Calculated properties

[DFT-r2SCAN] orthorhombic TiCoPtRu (space group Pmmm, #47): volume = 13 Å³/atom
[PET-MAD-S 1.6 (machine-learned potential)] monoclinic ordered NbAs₀.₅P₀.₅ (space group Cm, #8), -1.5% uniaxial strain along [100]: volume = 17 Å³/atom
[DFT-PBE] rhombohedral Hf₃NbN₄ (space group R-3m, #166): volume = 11 Å³/atom
[DFT-PBE] 211 MAX phase Nb₂AlC: volume = 15 Å³/atom